{"formula": "borosilicate glass with four B to 15 Si (modelled as Si30B8O72)", "case": "reaction B-O + H2 → B-H + H-O of one molecule with one B-O bond, at one 1.37 Å bond picked for a low transition state, with the attacked B bonded to 3 O, and the leaving O to 1 B and 1 Si at an angle of 125° to the bond, before the molecule comes", "xc": "r2SCAN+rVV10", "remark": "the glass is a bond-switching model", "Bader charge on the attacked B atom [e]": 2.42, "atoms-in-molecules (AIM) net charge of the leaving oxygen [e]": -1.63}
{"formula": "non-crystalline sp² BN", "case": "reaction B-N + HCl → B-Cl + H-N of one molecule with one B-N bond, at one 1.51 Å bond picked for a low product, with the attacked B bonded to 3 N, and the leaving N to 3 B at angles of 105° and 135° to the bond, in the product", "xc": "r2SCAN+rVV10", "remark": "the glass is a bond-switching model; the molecule splits at another bond first", "Bader charge on the attacked B atom [e]": 2.22, "atoms-in-molecules (AIM) net charge of the leaving nitrogen [e]": -1.91, "Bader charge on the Cl atom of the molecule [e]": -0.74, "atoms-in-molecules (AIM) net charge of the transferred hydrogen [e]": 0.42}